Calculated properties

| Compound | Symmetry | System | Theory | Remark | Result |
|---|---|---|---|---|---|
| wurtzite aluminum nitride | P63mc | Ce-for-Al substitution, electrically neutral, paramagnetic with 1 unpaired e⁻ | HSE06 | - | separation between the cerium atom and each of its 3 nearest nitrogen atoms 2.20 angstrom; k_stretch(Ce–N) for the 3 nearest N atoms 11.2 eV/Å²; interatomic distance r(Ce–N) to the 4th closest N atom 2.29 angstrom; k_stretch(Ce–N) for the 4th nearest N 8.2 eV/Å² |
| shorted MIM structure with cobalt-terminated CoAl(001) plates and a (001)-oriented P4mm PbZr0.5Ti0.5O3 insulator | - | 16 cation planes thick, ending in (Zr,Ti)O2 below and PbO above, ordered alloy, CsCl-type CoAl strained to fit the film, abrupt single-domain model, polarized toward the top interface, at the interface that the polarization points toward | r2SCAN+rVV10 | not checked against measurements | interfacial O–Co contact density (O in the film, Co in the electrode) 6.3 per nm²; d_min(O_film–Co_electrode) 2.05 angstrom; ⟨d⟩ of O(film)–Co(electrode) contacts 2.15 angstrom; interfacial Pb–Co contact density (Pb in the film, Co in the electrode) 18.9 per nm²; d_min(Pb_film–Co_electrode) 2.43 angstrom; ⟨d⟩ of Pb(film)–Co(electrode) contacts 2.75 angstrom |
| A-lanthanum oxide | - | Co-for-La substitution, charge 0, spin 2, about Cs symmetry, nucleus: O with 1 Co at 1.83 Å and 3 La at 2.54 to 2.61 Å, 1.83 Å from the atom with the most spin, mean of 2 alike | HSE06 | - | isotropic part of the ¹⁷O hyperfine tensor -12.9 MHz; anisotropic ¹⁷O hyperfine coupling constant b (A∥ = a + 2b) -2.01 MHz; ¹⁷O quadrupolar coupling constant CQ -2.10 MHz; asymmetry parameter η 0.19; local spin population from Voronoi analysis 0.264 electrons; s contribution to the site's PAW-sphere spin magnetisation 0.007 electrons |
| a-InGaO (In:Ga = 2:1) | - | O atom (bonded to 3 In and 1 Ga; 2.99 Å from the defect) at an O vacancy (charge 0; the missing O was bonded to 4 In; nearest metals In at 1.7 Å, In at 1.9 Å, In at 2.3 Å, In at 2.4 Å and Ga at 3.5 Å) | HSE06 on r2SCAN geometries | such values missed their lab check; a learned potential made the glass; it may ionize in a larger cell | NQCC C_Q for ¹⁷O 3.78 MHz |
| transition state for conversion of IrCl3 and H2O2 into Ir(OOH)Cl2 and HCl by homogeneous vapor-phase protonolysis | - | via the spin-triplet route | ωB97X-D3(BJ) | - | breaking Ir–Cl bond length 2.39 angstrom; order of the breaking iridium-chlorine bond from Mayer analysis 0.56; breaking H–O bond length 1.48 angstrom; order of the breaking hydrogen-oxygen bond from Mayer analysis 0.20; incipient Ir–O bond distance 1.95 angstrom; Mayer bond index for the forming Ir-O bond 0.83 |
| Si vacancy near the SiO2/Si0.75Ge0.25(110) interface (Si0.75Ge0.25 strained to Si) | - | 0.8 Å from interface 1 on the Si0.75Ge0.25 side, at a site with 1 O and 3 Si nearest neighbours | HSE06 | one site in one model | net magnetic moment (spin only) in charge state -1 1 Bohr magnetons; shortest distance between neighboring atoms across the vacancy, O-Si, charge state -1 1.64 angstrom; Hirshfeld spin on the main spin-bearing atom, Si, q = -1 0.53 Bohr magnetons |
| acetylacetone (enol) adsorbed on bare zinc-blende ZnS(110) | - | undissociated, 0.82 molecules/nm² | ωB97M-V//r2SCAN+rVV10 | the same calculation in r2SCAN+rVV10 missed its lab check | adsorbate binding energy Eb (more negative = stronger binding) -1.14 eV |
| wurtzite zinc oxide | - | K-for-Zn substitution, net charge -1 per defect, number density 1 x 10^20/cm^3, scattering by free charge carriers excluded | PBEsol (partly with r2SCAN force constants) + T-matrix and Boltzmann transport | the same calculation in r2SCAN missed its lab check on dopants that give free carriers; the longest shear waves are probably too slow | average phonon-defect scattering rate at 0.5 THz due to the mass difference only 0.0020 ns⁻¹; average phonon-defect scattering rate at 1 THz due to the mass difference only 0.030 ns⁻¹ |
| SiH2I2(ad) → SiHI2(ad) + H(ad) on RuSi(110) (CsCl prototype, Ru/Si-terminated) with PF3 precoverage 3.1 nm⁻² | - | 0.97 nm² surface supercell | harmonic transition-state theory on RPBE//rev-vdW-DF2 | - | common logarithm of the rate constant of the back reaction in s⁻¹ per site, at 300 °C and unit coverages 4.4; log₁₀ of the reaction probability per gas-surface collision at 300 °C, without blocking by the layer -13.5 |
| monoclinic zirconia | P21/c | defect pair of an Y-for-Zr substitution and the H interstitial, charge -1, spin 1/2, about C1 symmetry, nucleus: Zr with 7 O at 2.05 to 2.29 Å, 5.7 Å from the atom with the most spin | HSE06 | hardly checked against measurements for such a metal; this charge is never the stable one; much of the isotropic part may be the PAW potential's error; the isotropic part is numerically unsure by about 3 MHz; the orbital term is left out, and may be large; the isotropic part lacks core polarization | smallest-magnitude principal value of the ⁹¹Zr hyperfine tensor -5.23 MHz; zirconium-91 principal hyperfine coupling (intermediate in magnitude) -6.19 MHz; zirconium-91 principal hyperfine coupling (largest in magnitude) -6.60 MHz |
| SiHI2 adsorbed on Co/Si-terminated CoSi(100) precovered with 3.4 CO per nm² | - | 1.17 nm² cell | rev-vdW-DF2 | this method missed its lab check on clean surfaces | formation energy relative to HI(g), SiH4(g) and H2(g) -3.49 eV; change in adsorption energy relative to the clean surface (positive = weaker binding) 0.36 eV |
| wurtzite Al0.75Sc0.25N alloyed with Ca and Hf at 4.17% and 4.17% of the cation sites, respectively | - | cell relaxed to zero stress, single Al32Sc12Hf2Ca2N48 SQS, all units switched together via the layered hexagonal phase | r2SCAN+rVV10 | - | volume per cation at the transition state 22.27 Å3; ratio of lattice constants c/a at the transition state 1.286; calculated electronic band gap (at the transition state) 2.18 eV |
| H-covered Si0.5Ge0.5(100) surface (2×1, 1 H on each dimer atom) | - | etch step Cl2(g) → Cl (on a further Si) + Cl (on the site's neighbour Si), with the surface's Si-Si parted, and Si-H formed (the first reaction of Cl2 near the Si-Si back bond of (*GeH)(*Si)2SiH), near the site: one Si that starts bonded to Si at 2.35, Ge at 2.38, Ge at 2.40 and Ge at 2.41 Å, 1.22 nm² cell | rev-vdW-DF2//r2SCAN+rVV10 | r2SCAN+rVV10 missed its lab check on barriers; another bond may react more easily; one random arrangement of the alloy; the path was followed in a higher electronic state | reaction barrier measured from the adsorbed initial state -0.01 eV; TS energy relative to isolated reactants -0.37 eV; backward activation energy Ea,b 1.44 eV; ΔE‡_overall (maximum of Ej − Ei with state j after state i) 0.00 eV |
| O-site vacancy in amorphous quaternary In–Ga–Zn–O, In:Ga:Zn = 2:1:3 | - | averaged over sites | HSE06 + transition-state theory with r2SCAN prefactors | a learned potential made the glass; not checked against measurements | log10 rate constant (s⁻¹) at 100 °C for the lowest-barrier vacancy migration step, q = +2 4.5; log10 rate constant (s⁻¹) at 250 °C for the lowest-barrier vacancy migration step, q = +2 6.9 |
| gas-phase oxidative addition TaHCp2 + NH3 → TaH2(NH2)Cp2 | - | - | r2SCAN-D4//ωB97X-D3(BJ) | the same calculation in ωB97M-V missed its lab check on activation energies; strong spin-orbit coupling is left out | activation enthalpy at 298 K relative to the separated reactants on the singlet surface 17.7 kJ mol⁻¹ |
| bare Co(0001) | - | surface Co atom (bonded to 9 Co, and to Ti of the adsorbate; 0.1 Å below the adsorbate-free surface's top heavy atom) beside the adsorbed product of the step TiCl4 → TiCl3* + Cl*, coverage 1.19 per nm² | r2SCAN+rVV10 | the product may have lower forms | minimum Co–Co bond length 2.33 angstrom; d_max(Co–Co) 2.49 angstrom; d(Co–Ti_ads) 2.14 angstrom |